InAlSe3, two-dimensional crystal
functional: DFT-PBEsol
remark: doubtful
ionization energy: 6.16 eV

TaSn2(0001) slab (P6_222), 12.3 Å thick layer
functional: r²SCAN+SOC
calculated band gap: 0.00 eV